Task: estimate the LAK with a full core hole on r²SCAN geometries result for an O atom (neighbours Ga at 1.90 Å (which has 4 O), Ga at 1.98 Å (4 O), Ga at 2.01 Å (4 O); 1.87 Å from the defect) at an O vacancy (charge +2; the missing O was bonded to 3 Ga; nearest metals Ga at 1.8 Å, Ga at 1.9 Å, Ga at 3.3 Å, Ga at 3.5 Å and Ga at 3.6 Å) in amorphous In-Ga-O with In:Ga = 1:5 (1 eV broadening, energy scale calibrated to ZnO's measured peak) (remark: not checked against measurements; a learned potential made the glass; includes a lasting rearrangement of the glass).
Answer: O K-edge absorption intensity at the top of peak 1 of 5 (as a cross section) 2.10 Mb, O K-edge XAS peak cross-section (peak 2 of 5) 0.57 Mb, absolute height of the 3rd of 5 oxygen K-edge absorption peaks 0.55 Mb, O K-edge NEXAFS peak height (absolute cross section, 4th of 5 peaks) 0.50 Mb and O K-edge NEXAFS peak height (absolute cross section, 5th of 5 peaks) 0.48 Mb

Task: estimate the LAK with a full core hole on r²SCAN geometries result for an O atom (neighbours Zn at 2.03 Å (which has 4 O), Zn at 2.06 Å (4 O), Zn at 2.11 Å (5 O), In at 2.38 Å (6 O)) in amorphous In-Zn oxide (In:Zn = 1:2) (defect-free, quenched sample 1, 1 eV broadening, energy scale calibrated to ZnO's measured peak) (remark: not checked against measurements; a learned potential made the glass).
Answer: O K-edge absorption intensity at the top of peak 1 of 3 (as a cross section) 1.17 Mb, O K-edge XAS peak cross-section (peak 2 of 3) 0.75 Mb and absolute height of the 3rd of 3 oxygen K-edge absorption peaks 0.36 Mb

Task: estimate the LAK with a full core hole on r²SCAN geometries result for an O atom (neighbours Ga at 1.80 Å (which has 5 O), In at 2.04 Å (6 O), Zn at 2.13 Å (6 O)) in amorphous indium gallium zinc oxide with an atomic ratio of In:Ga:Zn = 2:3:1 (defect-free, quenched sample 1, 1 eV broadening, energy scale calibrated to ZnO's measured peak) (remark: not checked against measurements; a learned potential made the glass).
Answer: O K-edge absorption intensity at the top of peak 1 of 4 (as a cross section) 0.99 Mb, O K-edge XAS peak cross-section (peak 2 of 4) 0.77 Mb, absolute height of the 3rd of 4 oxygen K-edge absorption peaks 0.65 Mb and O K-edge NEXAFS peak height (absolute cross section, 4th of 4 peaks) 0.41 Mb

Task: estimate the r²SCAN with half a core hole result for an O atom (neighbours In at 2.07 Å (which has 6 O), In at 2.07 Å (5 O), In at 2.11 Å (6 O)) in amorphous In-Zn oxide (In:Zn = 5:1) (defect-free, quenched sample 1, 1 eV broadening, energy scale calibrated to ZnO's measured peak) (remark: not checked against measurements; a learned potential made the glass).
Answer: O K-edge absorption intensity at the top of peak 1 of 4 (as a cross section) 1.18 Mb, O K-edge XAS peak cross-section (peak 2 of 4) 0.74 Mb, absolute height of the 3rd of 4 oxygen K-edge absorption peaks 0.59 Mb and O K-edge NEXAFS peak height (absolute cross section, 4th of 4 peaks) 0.51 Mb